Relaxed structures from a DFT study of W at the coincidence interface of Mo(110) with two sheets of graphene

They can include metastable forms and reference structures, such as a clean host or a free molecule. Learned potentials proposed many of the starting structures, and made any amorphous part.

A periodic cell (C88Mo95W), relaxed in r2SCAN+rVV10 with the first 60 atoms held:
184
Lattice="1.8149 10.2666 0 -9.9819 5.1333 0 1.5356 -0.8638 19.158" pbc="T T T"
C -5.473 10.73 13.515
C -4.086 11.024 13.556
C -4.894 8.398 13.664
C -3.52 8.694 13.7
C -5.863 9.403 13.68
C -3.122 10.023 13.72
C -6.438 11.729 13.681
C -6.036 13.057 13.738
C -4.665 13.352 13.743
C -3.699 12.345 13.768
C -5.284 7.086 13.942
C -6.088 4.4 14.004
C 2.191 6.304 14.019
C -2.564 7.698 13.98
C -7.204 9.109 14.049
C -6.99 14.052 14.034
C -4.173 2.376 14.132
C -4.732 4.732 14.127
C -8.411 5.111 14.133
C -7.046 5.419 14.098
C -4.325 6.07 14.054
C -2.96 6.374 14.087
C -6.639 6.76 14.107
C -1.772 10.313 14.091
C 1.794 4.966 14.169
C 1.209 7.289 14.19
C -7.604 7.77 14.231
C -1.184 7.99 14.183
C 1.611 8.627 14.218
C -0.783 9.33 14.216
C 0.599 0.989 14.321
C -1.795 1.696 14.327
C 0.995 2.318 14.279
C -3.769 3.719 14.279
C -2.386 4.034 14.284
C 0.403 4.657 14.289
C -1.989 5.363 14.285
C -0.193 6.996 14.263
C 0.618 9.624 14.3
C -1.373 11.651 14.26
C -0.797 0.695 14.408
C -1.396 3.029 14.396
C 0.005 3.324 14.389
C -0.593 5.658 14.356
Mo -6.158 7.075 16.447
Mo 1.085 1.962 16.542
Mo -7.962 4.524 16.469
Mo -5.227 4.489 16.457
Mo -2.489 4.467 16.54
Mo -3.43 7.044 16.461
Mo 2.043 7.047 16.482
Mo -0.707 7.073 16.534
Mo -7.042 9.609 16.457
Mo -4.327 9.641 16.536
Mo -1.64 9.649 16.503
Mo 1.114 9.608 16.546
Mo -5.235 12.199 16.531
Mo -2.529 12.222 16.48
Mo -1.604 1.899 16.568
Mo 0.206 4.518 16.552
Mo -0.411 2.795 1.743
Mo -9.491 5.362 1.738
Mo -6.778 5.371 1.731
Mo -4.056 5.371 1.743
Mo -1.32 5.364 1.748
Mo -7.678 7.931 1.73
Mo -4.962 7.937 1.735
Mo -2.229 7.926 1.748
Mo 0.491 7.932 1.743
Mo -8.584 10.5 1.74
Mo -5.869 10.499 1.733
Mo -3.141 10.493 1.745
Mo -0.42 10.498 1.749
Mo -6.773 13.066 1.734
Mo -4.055 13.066 1.738
Mo -3.144 2.8 1.752
Mo -1.323 1.518 3.974
Mo -7.676 4.087 3.96
Mo -4.955 4.09 3.961
Mo -2.228 4.085 3.974
Mo 0.489 4.083 3.969
Mo -8.587 6.65 3.966
Mo -3.135 6.646 3.969
Mo -5.869 6.657 3.959
Mo -0.416 6.651 3.978
Mo -6.776 9.218 3.959
Mo -4.042 9.214 3.96
Mo -1.316 9.211 3.976
Mo 1.396 9.221 3.97
Mo -7.685 11.79 3.967
Mo -4.954 11.785 3.954
Mo -2.229 11.786 3.966
Mo -5.863 10.504 6.141
Mo 0.496 0.227 6.205
Mo -3.13 2.821 6.199
Mo -0.42 2.789 6.214
Mo -6.774 5.371 6.186
Mo -4.053 5.378 6.188
Mo -1.336 5.366 6.227
Mo 1.375 5.362 6.197
Mo -7.7 7.924 6.19
Mo -4.953 7.933 6.157
Mo -2.229 7.928 6.215
W 0.492 7.939 6.23
Mo -3.116 10.513 6.172
Mo -0.398 10.506 6.209
Mo -6.771 13.074 6.165
Mo -4.029 13.086 6.174
Mo -1.326 1.518 8.327
Mo -7.682 4.117 8.35
Mo -2.225 4.076 8.337
Mo -5.863 6.649 8.325
Mo -6.76 9.2 8.31
Mo -4.072 9.257 8.308
Mo -7.645 11.757 8.335
Mo -4.95 11.829 8.295
Mo -4.928 4.078 8.355
Mo 0.487 4.106 8.418
Mo -0.406 6.64 8.427
Mo -8.606 6.674 8.399
Mo -3.139 6.673 8.402
Mo -1.34 9.23 8.394
Mo 1.387 9.194 8.404
Mo -2.211 11.769 8.374
C -5.093 10.698 10.437
C -5.899 8.07 10.47
C -4.499 8.367 10.527
C -4.1 9.694 10.538
C -2.71 10.011 10.534
C -6.497 10.405 10.45
C -4.693 12.03 10.524
C -5.692 13.034 10.492
C -7.108 4.104 10.601
C -5.704 4.397 10.646
C -5.303 5.738 10.641
C 1.12 5.958 10.632
C -6.299 6.732 10.59
C -6.896 9.071 10.555
C -7.482 11.411 10.59
C -3.297 12.341 10.602
C -7.087 12.743 10.585
C -7.696 6.436 10.728
C -3.522 7.356 10.696
C -2.152 7.66 10.72
C -8.284 8.758 10.693
C -1.743 9.002 10.697
C -2.307 11.353 10.715
C -4.715 3.413 10.768
C 0.716 4.618 10.806
C -8.095 5.098 10.758
C -3.916 6.03 10.796
C 0.161 6.974 10.759
C 0.57 8.312 10.836
C 1.932 8.619 10.826
C 1.304 2.29 10.892
C -1.196 6.643 10.87
C -0.389 9.33 10.895
C 2.333 9.939 10.993
C -3.361 3.705 11.118
C -2.961 5.033 11.098
C -1.592 5.332 11.15
C -0.969 11.647 11.114
C -0.624 4.325 11.17
C -0.002 10.641 11.181
C -0.439 0.666 11.251
C -0.041 1.999 11.256
C -2.4 2.705 11.314
C -1.013 3.001 11.37
Mo -6.162 3.216 18.649
Mo -7.048 5.78 18.642
Mo -4.33 5.791 18.639
Mo -5.222 8.354 18.642
Mo 0.214 0.649 18.711
Mo -3.446 3.212 18.682
Mo -0.698 3.218 18.722
Mo 2.049 3.226 18.674
Mo -1.608 5.786 18.702
Mo 1.135 5.792 18.677
Mo -2.511 8.339 18.672
Mo 0.207 8.346 18.684
Mo 2.924 8.355 18.674
Mo -6.142 10.931 18.653
Mo -3.433 10.904 18.665
Mo -0.721 10.904 18.69

A periodic cell (C88Mo95W), relaxed in r2SCAN+rVV10 with the first 60 atoms held:
184
Lattice="1.8149 10.2666 0 -9.9819 5.1333 0 1.5356 -0.8638 19.158" pbc="T T T"
C -5.473 10.73 13.515
C -4.086 11.024 13.556
C -4.894 8.398 13.664
C -3.52 8.694 13.7
C -5.863 9.403 13.68
C -3.122 10.023 13.72
C -6.438 11.729 13.681
C -6.036 13.057 13.738
C -4.665 13.352 13.743
C -3.699 12.345 13.768
C -5.284 7.086 13.942
C -6.088 4.4 14.004
C 2.191 6.304 14.019
C -2.564 7.698 13.98
C -7.204 9.109 14.049
C -6.99 14.052 14.034
C -4.173 2.376 14.132
C -4.732 4.732 14.127
C -8.411 5.111 14.133
C -7.046 5.419 14.098
C -4.325 6.07 14.054
C -2.96 6.374 14.087
C -6.639 6.76 14.107
C -1.772 10.313 14.091
C 1.794 4.966 14.169
C 1.209 7.289 14.19
C -7.604 7.77 14.231
C -1.184 7.99 14.183
C 1.611 8.627 14.218
C -0.783 9.33 14.216
C 0.599 0.989 14.321
C -1.795 1.696 14.327
C 0.995 2.318 14.279
C -3.769 3.719 14.279
C -2.386 4.034 14.284
C 0.403 4.657 14.289
C -1.989 5.363 14.285
C -0.193 6.996 14.263
C 0.618 9.624 14.3
C -1.373 11.651 14.26
C -0.797 0.695 14.408
C -1.396 3.029 14.396
C 0.005 3.324 14.389
C -0.593 5.658 14.356
Mo -6.158 7.075 16.447
Mo 1.085 1.962 16.542
Mo -7.962 4.524 16.469
Mo -5.227 4.489 16.457
Mo -2.489 4.467 16.54
Mo -3.43 7.044 16.461
Mo 2.043 7.047 16.482
Mo -0.707 7.073 16.534
Mo -7.042 9.609 16.457
Mo -4.327 9.641 16.536
Mo -1.64 9.649 16.503
Mo 1.114 9.608 16.546
Mo -5.235 12.199 16.531
Mo -2.529 12.222 16.48
Mo -1.604 1.899 16.568
Mo 0.206 4.518 16.552
Mo -0.413 2.797 1.743
Mo -9.493 5.364 1.739
Mo -6.78 5.372 1.731
Mo -4.058 5.372 1.743
Mo -1.321 5.366 1.748
Mo -7.68 7.932 1.73
Mo -4.963 7.938 1.736
Mo -2.231 7.928 1.748
Mo 0.49 7.934 1.743
Mo -8.586 10.501 1.74
Mo -5.87 10.5 1.732
Mo -3.143 10.495 1.745
Mo -0.422 10.5 1.748
Mo -6.774 13.067 1.733
Mo -4.056 13.068 1.738
Mo -3.146 2.801 1.751
Mo -1.325 1.518 3.975
Mo -7.681 4.088 3.961
Mo -4.96 4.092 3.961
Mo -2.231 4.086 3.973
Mo 0.485 4.087 3.97
Mo -3.136 6.647 3.97
Mo -8.59 6.652 3.965
Mo -5.871 6.658 3.959
Mo -0.419 6.653 3.978
Mo -6.779 9.22 3.959
Mo -4.045 9.216 3.96
Mo -1.319 9.215 3.974
Mo 1.394 9.223 3.97
Mo -7.685 11.792 3.966
Mo -4.956 11.786 3.955
Mo -2.231 11.788 3.967
Mo -5.866 10.507 6.141
Mo 0.493 0.228 6.205
Mo -3.133 2.822 6.201
Mo -0.424 2.791 6.214
Mo -6.779 5.373 6.185
Mo -4.056 5.378 6.188
W -1.338 5.368 6.225
Mo 1.375 5.366 6.197
Mo -7.703 7.927 6.189
Mo -4.957 7.936 6.155
Mo -2.229 7.933 6.214
Mo 0.49 7.941 6.231
Mo -3.116 10.516 6.174
Mo -0.399 10.507 6.21
Mo -6.775 13.075 6.165
Mo -4.034 13.088 6.174
Mo -1.329 1.518 8.325
Mo -7.687 4.117 8.349
Mo -2.228 4.079 8.348
Mo -5.868 6.649 8.324
Mo -6.762 9.202 8.311
Mo -4.074 9.259 8.308
Mo -7.648 11.762 8.339
Mo -4.953 11.828 8.296
Mo -4.934 4.08 8.356
Mo 0.484 4.111 8.415
Mo -0.41 6.649 8.427
Mo -8.61 6.676 8.399
Mo -3.141 6.674 8.393
Mo -1.341 9.229 8.398
Mo 1.384 9.196 8.4
Mo -2.213 11.768 8.374
C -5.088 10.682 10.436
C -5.893 8.054 10.467
C -4.494 8.351 10.522
C -4.095 9.678 10.539
C -2.705 9.995 10.541
C -6.492 10.389 10.455
C -4.688 12.014 10.525
C -5.687 13.018 10.494
C -7.103 4.088 10.601
C -5.699 4.381 10.644
C -5.298 5.721 10.633
C 1.126 5.943 10.638
C -6.293 6.716 10.585
C -6.891 9.055 10.554
C -7.477 11.396 10.595
C -3.293 12.325 10.609
C -7.082 12.727 10.592
C -7.69 6.42 10.721
C -3.516 7.339 10.687
C -2.145 7.645 10.712
C -8.28 8.742 10.68
C -1.738 8.987 10.702
C -2.303 11.337 10.723
C -4.71 3.396 10.77
C 0.722 4.602 10.798
C -8.09 5.082 10.757
C -3.91 6.014 10.785
C 0.167 6.959 10.77
C 1.937 8.603 10.835
C 1.309 2.273 10.88
C -1.19 6.627 10.865
C 0.575 8.295 10.855
C -0.385 9.313 10.91
C 2.338 9.923 10.995
C -3.356 3.688 11.115
C -2.955 5.016 11.085
C -1.586 5.315 11.137
C -0.965 11.63 11.121
C -0.036 1.982 11.248
C -0.619 4.307 11.159
C 0.002 10.625 11.192
C -0.434 0.649 11.255
C -2.395 2.689 11.313
C -1.008 2.985 11.363
Mo -6.163 3.217 18.649
Mo -7.049 5.781 18.642
Mo -4.331 5.792 18.639
Mo -5.224 8.355 18.643
Mo 0.213 0.65 18.71
Mo -3.447 3.213 18.681
Mo -0.699 3.219 18.722
Mo 2.048 3.226 18.674
Mo -1.609 5.786 18.702
Mo 1.135 5.793 18.677
Mo -2.512 8.339 18.672
Mo 0.206 8.347 18.684
Mo 2.923 8.356 18.674
Mo -6.143 10.931 18.653
Mo -3.434 10.905 18.665
Mo -0.723 10.905 18.689

A periodic cell (C88Mo95W), relaxed in r2SCAN+rVV10 with the first 60 atoms held:
184
Lattice="1.8149 10.2666 0 -9.9819 5.1333 0 1.5356 -0.8638 19.158" pbc="T T T"
C -5.473 10.73 13.515
C -4.086 11.024 13.556
C -4.894 8.398 13.664
C -3.52 8.694 13.7
C -5.863 9.403 13.68
C -3.122 10.023 13.72
C -6.438 11.729 13.681
C -6.036 13.057 13.738
C -4.665 13.352 13.743
C -3.699 12.345 13.768
C -5.284 7.086 13.942
C -6.088 4.4 14.004
C 2.191 6.304 14.019
C -2.564 7.698 13.98
C -7.204 9.109 14.049
C -6.99 14.052 14.034
C -4.173 2.376 14.132
C -4.732 4.732 14.127
C -8.411 5.111 14.133
C -7.046 5.419 14.098
C -4.325 6.07 14.054
C -2.96 6.374 14.087
C -6.639 6.76 14.107
C -1.772 10.313 14.091
C 1.794 4.966 14.169
C 1.209 7.289 14.19
C -7.604 7.77 14.231
C -1.184 7.99 14.183
C 1.611 8.627 14.218
C -0.783 9.33 14.216
C 0.599 0.989 14.321
C -1.795 1.696 14.327
C 0.995 2.318 14.279
C -3.769 3.719 14.279
C -2.386 4.034 14.284
C 0.403 4.657 14.289
C -1.989 5.363 14.285
C -0.193 6.996 14.263
C 0.618 9.624 14.3
C -1.373 11.651 14.26
C -0.797 0.695 14.408
C -1.396 3.029 14.396
C 0.005 3.324 14.389
C -0.593 5.658 14.356
Mo -6.158 7.075 16.447
Mo 1.085 1.962 16.542
Mo -7.962 4.524 16.469
Mo -5.227 4.489 16.457
Mo -2.489 4.467 16.54
Mo -3.43 7.044 16.461
Mo 2.043 7.047 16.482
Mo -0.707 7.073 16.534
Mo -7.042 9.609 16.457
Mo -4.327 9.641 16.536
Mo -1.64 9.649 16.503
Mo 1.114 9.608 16.546
Mo -5.235 12.199 16.531
Mo -2.529 12.222 16.48
Mo -1.604 1.899 16.568
Mo 0.206 4.518 16.552
Mo -0.412 2.796 1.742
Mo -9.492 5.363 1.739
Mo -6.779 5.372 1.732
Mo -4.056 5.371 1.744
Mo -1.32 5.365 1.749
Mo -7.678 7.931 1.73
Mo -4.962 7.938 1.735
Mo -2.23 7.927 1.748
Mo 0.491 7.933 1.744
Mo -8.584 10.501 1.738
Mo -5.869 10.5 1.732
Mo -3.142 10.494 1.745
Mo -0.422 10.498 1.748
Mo -6.773 13.067 1.734
Mo -4.055 13.067 1.738
Mo -3.144 2.8 1.752
Mo -1.324 1.518 3.974
Mo -7.678 4.087 3.96
Mo -4.957 4.092 3.961
Mo -2.228 4.085 3.975
Mo 0.488 4.085 3.969
Mo -3.135 6.647 3.97
Mo -8.588 6.652 3.966
Mo -5.869 6.657 3.959
Mo -0.417 6.654 3.978
Mo -6.776 9.22 3.959
Mo -4.042 9.214 3.961
Mo -1.317 9.213 3.975
Mo 1.395 9.221 3.969
Mo -7.685 11.79 3.967
Mo -4.955 11.787 3.954
Mo -2.23 11.786 3.966
Mo -5.864 10.505 6.141
Mo 0.496 0.228 6.204
Mo -3.132 2.82 6.199
W -0.42 2.791 6.212
Mo -6.774 5.372 6.186
Mo -4.054 5.379 6.188
Mo -1.337 5.369 6.225
Mo 1.372 5.364 6.197
Mo -7.697 7.926 6.189
Mo -4.952 7.934 6.157
Mo -2.227 7.929 6.217
Mo 0.492 7.941 6.231
Mo -3.116 10.514 6.173
Mo -0.397 10.505 6.212
Mo -6.774 13.074 6.164
Mo -4.031 13.087 6.174
Mo -1.329 1.514 8.334
Mo -7.683 4.117 8.348
Mo -2.227 4.075 8.334
Mo -5.862 6.649 8.326
Mo -6.761 9.203 8.31
Mo -4.071 9.256 8.309
Mo -7.645 11.759 8.335
Mo -4.952 11.83 8.295
Mo -4.928 4.079 8.357
Mo 0.487 4.11 8.416
Mo -0.407 6.644 8.428
Mo -8.609 6.675 8.398
Mo -3.138 6.675 8.401
Mo -1.341 9.23 8.397
Mo 1.387 9.191 8.403
Mo -2.213 11.768 8.375
C -5.101 10.696 10.438
C -5.906 8.068 10.47
C -4.507 8.364 10.528
C -4.108 9.691 10.54
C -2.718 10.008 10.541
C -6.504 10.402 10.452
C -4.701 12.027 10.524
C -5.699 13.031 10.489
C -7.115 4.101 10.598
C -5.712 4.395 10.646
C -5.311 5.735 10.643
C 1.112 5.955 10.634
C -6.306 6.729 10.588
C -6.904 9.068 10.555
C -7.49 11.409 10.59
C -3.305 12.339 10.602
C -7.095 12.74 10.582
C -8.103 5.096 10.748
C -7.704 6.434 10.72
C -3.53 7.353 10.7
C -2.161 7.657 10.725
C -8.292 8.756 10.694
C -1.752 8.999 10.701
C -2.315 11.35 10.717
C -4.723 3.41 10.769
C 0.709 4.615 10.81
C -3.924 6.028 10.802
C 0.152 6.971 10.758
C 0.561 8.309 10.832
C 1.923 8.616 10.819
C 1.296 2.287 10.888
C -1.205 6.639 10.87
C -0.398 9.327 10.895
C 2.324 9.936 10.981
C -3.369 3.702 11.121
C -2.969 5.031 11.103
C -0.978 11.644 11.114
C -0.448 0.663 11.244
C -0.632 4.322 11.174
C -1.6 5.329 11.154
C -0.011 10.639 11.18
C -0.05 1.996 11.252
C -2.408 2.702 11.315
C -1.021 2.998 11.371
Mo -6.163 3.217 18.649
Mo -7.048 5.78 18.642
Mo -4.331 5.792 18.639
Mo -5.223 8.354 18.642
Mo 0.214 0.649 18.71
Mo -3.446 3.213 18.682
Mo -0.699 3.218 18.722
Mo 2.049 3.226 18.674
Mo -1.608 5.785 18.702
Mo 1.135 5.793 18.677
Mo -2.511 8.339 18.672
Mo 0.206 8.346 18.684
Mo 2.924 8.355 18.674
Mo -6.142 10.931 18.652
Mo -3.433 10.904 18.665
Mo -0.722 10.905 18.69

A periodic cell (C88Mo95W), relaxed in r2SCAN+rVV10 with the first 60 atoms held:
184
Lattice="1.8149 10.2666 0 -9.9819 5.1333 0 1.5356 -0.8638 19.158" pbc="T T T"
C -5.473 10.73 13.515
C -4.086 11.024 13.556
C -4.894 8.398 13.664
C -3.52 8.694 13.7
C -5.863 9.403 13.68
C -3.122 10.023 13.72
C -6.438 11.729 13.681
C -6.036 13.057 13.738
C -4.665 13.352 13.743
C -3.699 12.345 13.768
C -5.284 7.086 13.942
C -6.088 4.4 14.004
C 2.191 6.304 14.019
C -2.564 7.698 13.98
C -7.204 9.109 14.049
C -6.99 14.052 14.034
C -4.173 2.376 14.132
C -4.732 4.732 14.127
C -8.411 5.111 14.133
C -7.046 5.419 14.098
C -4.325 6.07 14.054
C -2.96 6.374 14.087
C -6.639 6.76 14.107
C -1.772 10.313 14.091
C 1.794 4.966 14.169
C 1.209 7.289 14.19
C -7.604 7.77 14.231
C -1.184 7.99 14.183
C 1.611 8.627 14.218
C -0.783 9.33 14.216
C 0.599 0.989 14.321
C -1.795 1.696 14.327
C 0.995 2.318 14.279
C -3.769 3.719 14.279
C -2.386 4.034 14.284
C 0.403 4.657 14.289
C -1.989 5.363 14.285
C -0.193 6.996 14.263
C 0.618 9.624 14.3
C -1.373 11.651 14.26
C -0.797 0.695 14.408
C -1.396 3.029 14.396
C 0.005 3.324 14.389
C -0.593 5.658 14.356
Mo -6.158 7.075 16.447
Mo 1.085 1.962 16.542
Mo -7.962 4.524 16.469
Mo -5.227 4.489 16.457
Mo -2.489 4.467 16.54
Mo -3.43 7.044 16.461
Mo 2.043 7.047 16.482
Mo -0.707 7.073 16.534
Mo -7.042 9.609 16.457
Mo -4.327 9.641 16.536
Mo -1.64 9.649 16.503
Mo 1.114 9.608 16.546
Mo -5.235 12.199 16.531
Mo -2.529 12.222 16.48
Mo -1.604 1.899 16.568
Mo 0.206 4.518 16.552
Mo -0.414 2.797 1.74
Mo -9.493 5.362 1.737
Mo -6.781 5.371 1.729
Mo -4.059 5.372 1.742
Mo -1.323 5.367 1.747
Mo -7.68 7.931 1.728
Mo -4.965 7.938 1.734
Mo -2.232 7.927 1.747
Mo 0.489 7.932 1.742
Mo -8.587 10.5 1.738
Mo -5.871 10.5 1.732
Mo -3.145 10.495 1.743
Mo -0.424 10.499 1.746
Mo -6.775 13.066 1.731
Mo -4.058 13.067 1.736
Mo -3.147 2.801 1.75
Mo -1.327 1.519 3.967
Mo -7.681 4.086 3.958
Mo -4.961 4.093 3.959
Mo -2.233 4.087 3.969
Mo 0.486 4.087 3.964
Mo -3.138 6.648 3.969
Mo -8.59 6.651 3.961
Mo -5.872 6.658 3.958
Mo -0.421 6.653 3.977
Mo -6.781 9.219 3.958
Mo -4.046 9.215 3.959
Mo -1.322 9.213 3.97
Mo 1.393 9.221 3.964
Mo -7.688 11.79 3.965
Mo -4.958 11.786 3.953
Mo -2.234 11.788 3.962
Mo -5.869 10.505 6.139
Mo 0.498 0.224 6.197
Mo -3.142 2.826 6.192
Mo -0.425 2.791 6.199
Mo -6.778 5.372 6.184
Mo -4.057 5.379 6.185
Mo -1.342 5.369 6.223
Mo 1.368 5.364 6.195
Mo -7.703 7.925 6.186
Mo -4.956 7.936 6.154
Mo -2.23 7.931 6.215
Mo 0.49 7.941 6.228
Mo -3.12 10.516 6.171
Mo -0.403 10.505 6.194
Mo -6.777 13.074 6.162
Mo -4.036 13.087 6.174
W -1.329 1.52 8.283
Mo -2.229 4.076 8.337
Mo -5.867 6.647 8.322
Mo -6.767 9.199 8.307
Mo -4.078 9.262 8.305
Mo -7.654 11.752 8.333
Mo -4.958 11.829 8.293
Mo -7.69 4.115 8.351
Mo -4.933 4.08 8.356
Mo 0.476 4.097 8.417
Mo -0.411 6.646 8.429
Mo -8.618 6.669 8.399
Mo -3.142 6.686 8.395
Mo -1.336 9.243 8.398
Mo 1.383 9.202 8.396
Mo -2.209 11.772 8.377
C -6.501 10.398 10.448
C -5.097 10.691 10.432
C -5.904 8.062 10.463
C -4.503 8.36 10.52
C -4.103 9.687 10.536
C -2.712 10.005 10.547
C -4.696 12.023 10.522
C -5.696 13.027 10.492
C -7.113 4.097 10.604
C -5.708 4.389 10.647
C -5.308 5.729 10.636
C 1.115 5.951 10.619
C -6.305 6.724 10.583
C -6.902 9.063 10.55
C -7.487 11.405 10.586
C -3.3 12.333 10.614
C -7.092 12.737 10.586
C -7.702 6.428 10.736
C 0.157 6.968 10.748
C -3.526 7.348 10.684
C -2.155 7.653 10.702
C -8.29 8.748 10.688
C -1.745 8.996 10.703
C -2.309 11.346 10.736
C -4.719 3.404 10.779
C 0.711 4.609 10.794
C -8.101 5.09 10.773
C -3.92 6.022 10.786
C -1.2 6.633 10.845
C 0.566 8.305 10.85
C 1.928 8.613 10.84
C 1.298 2.281 10.9
C -0.394 9.322 10.928
C 2.329 9.931 11.021
C -3.366 3.696 11.129
C -2.965 5.024 11.09
C -1.596 5.322 11.132
C -0.63 4.315 11.163
C -0.008 10.63 11.231
C -0.974 11.637 11.152
C -0.443 0.656 11.293
C -0.046 1.99 11.28
C -2.405 2.697 11.34
C -1.017 2.994 11.387
Mo -6.164 3.217 18.648
Mo -7.05 5.78 18.641
Mo -4.332 5.792 18.637
Mo -5.224 8.354 18.642
Mo 0.212 0.649 18.709
Mo -3.447 3.213 18.681
Mo -0.7 3.219 18.721
Mo 2.047 3.226 18.674
Mo -1.61 5.786 18.701
Mo 1.134 5.793 18.676
Mo -2.513 8.339 18.671
Mo 0.205 8.346 18.683
Mo 2.923 8.355 18.673
Mo -6.143 10.931 18.652
Mo -3.435 10.904 18.664
Mo -0.723 10.904 18.689

A periodic cell (C88Mo95W), relaxed in r2SCAN+rVV10 with the first 60 atoms held:
184
Lattice="1.8149 10.2666 0 -9.9819 5.1333 0 1.5356 -0.8638 19.158" pbc="T T T"
C -5.473 10.73 13.515
C -4.086 11.024 13.556
C -4.894 8.398 13.664
C -3.52 8.694 13.7
C -5.863 9.403 13.68
C -3.122 10.023 13.72
C -6.438 11.729 13.681
C -6.036 13.057 13.738
C -4.665 13.352 13.743
C -3.699 12.345 13.768
C -5.284 7.086 13.942
C -6.088 4.4 14.004
C 2.191 6.304 14.019
C -2.564 7.698 13.98
C -7.204 9.109 14.049
C -6.99 14.052 14.034
C -4.173 2.376 14.132
C -4.732 4.732 14.127
C -8.411 5.111 14.133
C -7.046 5.419 14.098
C -4.325 6.07 14.054
C -2.96 6.374 14.087
C -6.639 6.76 14.107
C -1.772 10.313 14.091
C 1.794 4.966 14.169
C 1.209 7.289 14.19
C -7.604 7.77 14.231
C -1.184 7.99 14.183
C 1.611 8.627 14.218
C -0.783 9.33 14.216
C 0.599 0.989 14.321
C -1.795 1.696 14.327
C 0.995 2.318 14.279
C -3.769 3.719 14.279
C -2.386 4.034 14.284
C 0.403 4.657 14.289
C -1.989 5.363 14.285
C -0.193 6.996 14.263
C 0.618 9.624 14.3
C -1.373 11.651 14.26
C -0.797 0.695 14.408
C -1.396 3.029 14.396
C 0.005 3.324 14.389
C -0.593 5.658 14.356
Mo -6.158 7.075 16.447
Mo 1.085 1.962 16.542
Mo -7.962 4.524 16.469
Mo -5.227 4.489 16.457
Mo -2.489 4.467 16.54
Mo -3.43 7.044 16.461
Mo 2.043 7.047 16.482
Mo -0.707 7.073 16.534
Mo -7.042 9.609 16.457
Mo -4.327 9.641 16.536
Mo -1.64 9.649 16.503
Mo 1.114 9.608 16.546
Mo -5.235 12.199 16.531
Mo -2.529 12.222 16.48
Mo -1.604 1.899 16.568
Mo 0.206 4.518 16.552
Mo -0.411 2.793 1.743
Mo -9.49 5.36 1.739
Mo -6.778 5.369 1.73
Mo -4.055 5.369 1.742
Mo -1.319 5.363 1.749
Mo -7.677 7.928 1.729
Mo -4.961 7.935 1.735
Mo -2.228 7.925 1.748
Mo 0.492 7.93 1.744
Mo -8.583 10.498 1.739
Mo -5.868 10.497 1.731
Mo -3.14 10.492 1.744
Mo -0.42 10.496 1.748
Mo -6.772 13.064 1.733
Mo -4.054 13.065 1.737
Mo -3.142 2.798 1.751
Mo -1.321 1.514 3.974
Mo -7.677 4.083 3.959
Mo -4.954 4.089 3.958
Mo -2.226 4.082 3.973
Mo 0.49 4.081 3.969
Mo -8.587 6.647 3.965
Mo -3.133 6.643 3.969
Mo -0.415 6.648 3.978
Mo -5.867 6.653 3.958
Mo -6.777 9.215 3.957
Mo -4.041 9.211 3.959
Mo -1.315 9.208 3.974
Mo 1.397 9.219 3.969
Mo -7.683 11.786 3.966
Mo -4.953 11.782 3.951
Mo -2.226 11.783 3.964
Mo -5.862 10.502 6.141
Mo 0.5 0.223 6.204
Mo -3.127 2.816 6.196
Mo -0.418 2.784 6.213
Mo -6.773 5.37 6.184
Mo -4.051 5.373 6.187
Mo -1.335 5.361 6.224
Mo 1.374 5.359 6.196
Mo -7.697 7.923 6.189
Mo -4.951 7.929 6.156
Mo -2.225 7.923 6.215
Mo 0.494 7.936 6.231
Mo -3.11 10.506 6.17
Mo -0.395 10.5 6.21
Mo -6.774 13.072 6.163
Mo -4.027 13.083 6.167
Mo -1.321 1.51 8.324
Mo -7.678 4.104 8.348
Mo -2.223 4.071 8.334
Mo -5.861 6.643 8.326
Mo -6.759 9.198 8.31
Mo -4.067 9.253 8.309
Mo -7.643 11.756 8.337
W -4.944 11.821 8.287
Mo -4.927 4.073 8.356
Mo 0.489 4.103 8.416
Mo -0.41 6.636 8.426
Mo -8.606 6.67 8.398
Mo -3.135 6.665 8.397
Mo -1.338 9.224 8.396
Mo 1.387 9.187 8.403
Mo -2.216 11.765 8.372
C -5.095 10.682 10.432
C -5.9 8.055 10.469
C -4.5 8.352 10.525
C -4.101 9.678 10.54
C -2.712 9.996 10.539
C -6.499 10.389 10.457
C -4.695 12.016 10.524
C -5.694 13.02 10.489
C -7.11 4.089 10.598
C -5.706 4.382 10.644
C -5.305 5.722 10.639
C 1.118 5.943 10.635
C -6.3 6.717 10.587
C -6.897 9.056 10.557
C -7.484 11.396 10.594
C -3.298 12.326 10.605
C -7.09 12.728 10.585
C -7.698 6.422 10.726
C -3.523 7.34 10.695
C -2.154 7.645 10.72
C -8.286 8.743 10.693
C -1.745 8.987 10.699
C -2.308 11.338 10.716
C -4.716 3.398 10.771
C 0.715 4.603 10.807
C -8.097 5.084 10.755
C -3.918 6.015 10.798
C 0.159 6.959 10.758
C 0.568 8.297 10.835
C 1.93 8.605 10.824
C 1.302 2.275 10.89
C -1.198 6.627 10.866
C -0.391 9.315 10.895
C 2.331 9.925 10.989
C -3.363 3.69 11.122
C -2.963 5.018 11.101
C -1.593 5.316 11.149
C -0.971 11.632 11.116
C -0.441 0.651 11.249
C -0.626 4.31 11.17
C -0.004 10.627 11.182
C -0.043 1.984 11.254
C -2.402 2.69 11.316
C -1.015 2.986 11.37
Mo -6.162 3.216 18.648
Mo -7.048 5.779 18.642
Mo -4.33 5.791 18.638
Mo -5.222 8.353 18.642
Mo 0.214 0.648 18.71
Mo -3.446 3.211 18.681
Mo -0.698 3.217 18.721
Mo 2.049 3.225 18.674
Mo -1.607 5.785 18.701
Mo 1.135 5.791 18.677
Mo -2.511 8.338 18.672
Mo 0.207 8.345 18.684
Mo 2.924 8.354 18.673
Mo -6.142 10.93 18.652
Mo -3.433 10.903 18.664
Mo -0.721 10.903 18.689
